{"formula": "N1 Pd1 Ti2", "sg": "Cmcm, orthorhombic", "xc": "r2SCAN meta-GGA", "average imaginary part of the interband relative permittivity (800–2500 nm)": 37}
{"formula": "Ca1 Ge1 Ni2 Si1", "sg": "I4mm, tetragonal", "xc": "r2SCAN meta-GGA", "average imaginary part of the interband relative permittivity (800–2500 nm)": 24}
{"formula": "B2 Ir5 La2 Mg1", "sg": "P4/mbm, tetragonal", "xc": "r2SCAN meta-GGA", "average imaginary part of the interband relative permittivity (800–2500 nm)": 28}
{"formula": "Hf1 Ru6 Zr5", "sg": "Immm, orthorhombic", "xc": "r2SCAN meta-GGA", "average imaginary part of the interband relative permittivity (800–2500 nm)": 29}
{"formula": "ordered Pt3Ga0.5Al0.5", "sg": "P4/mmm, tetragonal", "xc": "r2SCAN meta-GGA", "average imaginary part of the interband relative permittivity (800–2500 nm)": 23}
{"formula": "Pd1 Pt1 Rh1 W1", "sg": "P4mm, tetragonal", "xc": "r2SCAN meta-GGA", "average imaginary part of the interband relative permittivity (800–2500 nm)": 52}
{"formula": "Bi2 Ca1 Zr1", "sg": "R-3m, rhombohedral", "xc": "r2SCAN+rVV10", "average imaginary part of the interband relative permittivity (800–2500 nm)": 20}
{"formula": "Ga3 Sc4 Sn1", "sg": "Pmm2, orthorhombic", "xc": "r2SCAN meta-GGA", "average imaginary part of the interband relative permittivity (800–2500 nm)": 24}
{"formula": "PdPtGa", "sg": "Pnma", "xc": "r2SCAN meta-GGA", "average imaginary part of the interband relative permittivity (800–2500 nm)": 36}
{"formula": "Ga2 Ni2 Si1", "sg": "P-3m1, trigonal", "xc": "r2SCAN meta-GGA", "average imaginary part of the interband relative permittivity (800–2500 nm)": 16}
{"formula": "Au1 Pd2 Ta1", "sg": "Pmmm, orthorhombic", "xc": "r2SCAN meta-GGA", "average imaginary part of the interband relative permittivity (800–2500 nm)": 28}
{"formula": "Ni2AgGa2", "sg": "P4/mbm", "xc": "r2SCAN meta-GGA", "average imaginary part of the interband relative permittivity (800–2500 nm)": 19}
{"formula": "C2 In1 Nb4 Sb1", "sg": "P-6m2, hexagonal", "xc": "r2SCAN meta-GGA", "average imaginary part of the interband relative permittivity (800–2500 nm)": 41}
{"formula": "In1 Pd4", "sg": "C2/m, monoclinic", "xc": "r2SCAN meta-GGA", "average imaginary part of the interband relative permittivity (800–2500 nm)": 45}
{"formula": "Co4 Ga5 Ir1", "sg": "P4/mmm, tetragonal", "xc": "r2SCAN meta-GGA", "average imaginary part of the interband relative permittivity (800–2500 nm)": 23}
{"formula": "Y2MgSb4", "sg": "P-4m2", "xc": "r2SCAN+rVV10", "average imaginary part of the interband relative permittivity (800–2500 nm)": 12}
{"formula": "Nb2 Si1", "sg": "Pnma, orthorhombic", "xc": "r2SCAN meta-GGA", "average imaginary part of the interband relative permittivity (800–2500 nm)": 41}
{"formula": "Ba1 Cu2 Ir1", "sg": "R3m, rhombohedral", "xc": "r2SCAN meta-GGA", "average imaginary part of the interband relative permittivity (800–2500 nm)": 19}
{"formula": "Al3 Au7", "sg": "P63mc, hexagonal", "xc": "r2SCAN meta-GGA", "average imaginary part of the interband relative permittivity (800–2500 nm)": 51}
{"formula": "Al3 Hf2", "sg": "P4/m, tetragonal", "xc": "r2SCAN meta-GGA", "average imaginary part of the interband relative permittivity (800–2500 nm)": 39}
{"formula": "C1 N1 O1 Zr6", "sg": "P42nm, tetragonal", "xc": "r2SCAN meta-GGA", "average imaginary part of the interband relative permittivity (800–2500 nm)": 26}
{"formula": "TlPdTeO6", "sg": "P-31c", "xc": "r2SCAN meta-GGA", "average imaginary part of the interband relative permittivity (800–2500 nm)": 7.4}
{"formula": "Ni6RuGa", "sg": "Fmmm", "xc": "r2SCAN meta-GGA", "average imaginary part of the interband relative permittivity (800–2500 nm)": 61}
{"formula": "La2 Ni3 Ru1 Si4", "sg": "P-4m2, tetragonal", "xc": "r2SCAN meta-GGA", "average imaginary part of the interband relative permittivity (800–2500 nm)": 35}